First-principles data

crystal & symmetry & system & method & remark & result & expt. \\
\hline
AuCu2In & I-4m2 & - & r²SCAN+SOC & - & electronic density of states near the Fermi level (within about 0.4 eV) 0.281 states/eV per atom & - \\
Ni2Ag2In5Bi & P3m1, No. 156 & (11-20) surface plane, 4.5 Å thick layer & HISS & - & workfunction 4.1 eV & - \\
InGa2Sn & P4/nmm, No. 129 & V_Ga (q = 0) center (8-fold site), 32-atom simulation cell & DFT (PBEsol) & doubtful & electronic density of states near the Fermi level (within about 0.4 eV) 0.521 states/eV per atom & - \\
MnCoGa & I4mm & (110) surface, 6.3 Å film & HSEsol & - & calculated energy gap 0.0 eV & - \\
Mg2NiSO3 & Amm2, No. 38 & - & BEEF-vdW & - & calculated energy gap 0.5 eV & - \\
InSe & Cm, No. 8 & - & r²SCAN+D4 & - & calculated energy gap 0.8 eV & InSe (phase not stated): band gap = 1.2 eV \\
Ti5WRu4 & P4/mmm, No. 123 & (110) surface plane, 8.6 Å thick layer & DFT (r2SCAN) & - & specific surface energy 2.8 J m⁻² & - \\
Hf2SSe3 & Pmn21, No. 31 & two-dimensional crystal, 2 layers thick & PET-OMAD-S+D3(BJ) (machine-learned potential) & - & energy of cleavage 0.7 J m⁻² & - \\
SrPtAl2 & R-3m, No. 166 & (11-20) surface plane, 10.8 Å thick layer & SOGGA & doubtful: it includes the strain energy of another functional's geometry & specific surface energy 1.3 J m⁻² & - \\
perovskite YScO3 & - & - & SevenNet-l3i5 (machine-learned potential) & - & heat of formation -3.5 eV per atom & - \\
CsRb3Au4O4 & Imm2, No. 44 & - & MACE-MPA-0 (machine-learned potential) & - & Hill shear modulus 10.20 GPa; polycrystalline Young's modulus (Hill) 26.99 GPa; maximum zone-centre vibrational frequency of the computational cell 488.4 1/cm; ΔE_mix vs. I4/mmm RbAuO and I4/mmm CsAuO 4.949 meV atom⁻¹; polycrystalline Poisson's ratio ν (Hill average) 0.323; longitudinal sound velocity vl (polycrystalline) 2.437 km/s & - \\
Co5Pd & P-3m1 & (10-10) surface, 6.6 Å film & DFT (PBEsol) & - & workfunction 4.8 eV & - \\